First-principles data

Within r²SCAN, an O atom (bonded to 1 Ga and 3 Zn; 3.63 Å from the defect) at an O vacancy (charge +2; the missing O was bonded to 1 Ga and 2 Zn; nearest metals Zn at 2.2 Å, Ga at 2.3 Å, Zn at 2.5 Å, Zn at 3.1 Å and Ga at 3.7 Å) in a-InGaZnO$_{4}$ at a low density of 5.53 g/cm³ (remark: not checked against measurements; a learned potential made the glass; without the cell's charged background, about 0.2 eV higher per unit of positive charge; with the core hole its sign may differ) is found to have an initial-state chemical shift of the O 1s binding energy from its mean in the defect-free film of 0.44 eV and an initial-state ΔBE(O 1s) vs. the same atom without the defect of -0.05 eV.